Computed values

hybrid DFT (HSE06) run on O vacancy with added 2 H near the interface of La-doped HfO2/SiO2 on Si(001), depth 0.2 Å in the amorphous HfO₂, from interface 2 (the first interface between SiO₂ and HfO₂) (remark: one site in one model; shallow levels aren't counted; the passivant doesn't stay bonded at the defect; its depth differs with its charge) finished: equilibrium trap charge state with EF at Ev of Si = 4 e, stable charge state at the Si CBM = 0.00 e